Q: What does vdW-DF2 give for Cu2Pd4Ca3SrGe6 (space group Cm) (remark: doubtful: it includes the strain energy of another functional's geometry)?
A: The E_f is -0.50 eV/atom.

Task: estimate the HSEsol result for a Sr2As(100) slab (space group I4/mmm) (4.8 Å film) (remark: doubtful: so small a gap may close between the k-points).
Answer: calculated Eg 0.08 eV

Q: What does r2SCAN give for an InPd6La2(10-11) slab (space group P-3m1) (7.7 Å film)?
A: The vacuum work function is 2.81 eV.

Q: What does r2SCAN give for Y_Ba in cubic perovskite NbBaO3 (space group Pm-3m) (1 in 8) (remark: doubtful)?
A: The ΔE_sub is 1.68 eV.

Q: What does r2SCAN give for Ta4PtNi (space group P4/mcc)?
A: The average volume per atom is 16.5 Å³ per atom.

Q: What does SevenNet-0 (machine-learned potential) give for Bi_Pb in Pb2SrTe3 (space group C2/m) (1 in 10)?
A: The ΔE_sub is 0.55 eV.

Q: What does r2SCAN give for InCu4Au4 (space group I4/m)?
A: The calculated Eg is 0.00 eV.

Q: What does r²SCAN+D3(BJ) give for an atomically thin sheet of HgCa2Br6 (space group C2/m) (2 layers)?
A: The cleavage energy Ecl is 0.19 J m-2.

Q: What does optB88-vdW give for Te_P in rock-salt InP (1 in 27) (remark: doubtful: it includes the strain energy of another functional's geometry)?
A: The ΔE_sub is -0.41 eV.

Task: estimate the HSE06 result for InGa2As2Sb (space group Cm).
Answer: average volume per atom 26.6 Å³ per atom

Task: estimate the TM result for neutral V_Nb in Al4Nb2La (space group I4/mmm) (28-atom cell, from the pure elements) (remark: doubtful: it includes the strain energy of another functional's geometry).
Answer: defect formation enthalpy ΔHf 2.74 eV

Q: What does PBEsol give for Sc_Zr (6-fold site) in Zr4C3P (space group P63/mmc) (1 in 24)?
A: The DOS within ~0.4 eV of EF is 0.237 states/eV per atom.